Simulation summary

TiV₆Mo₅(010) [Cmmm], 6.5 Å thick film by r²SCAN+SOC → E_surf 2.87 J m-2
Ag₅Cu₃(100) [C2/m], 9.0 Å thick film by LDA (remark: doubtful: it includes the strain energy of another functional's geometry) → E_surf 1.75 J m-2
Ti₂TaMo₃(110) [P4mm], 6.7 Å thick film by EAM (force field) → E_surf 1.86 J m-2
Mg2Au4CuSn [R-3m], (10-10) surface, 6.6 Å film by HSE06 (remark: doubtful: it includes the strain energy of another functional's geometry) → E_surf 0.89 J m-2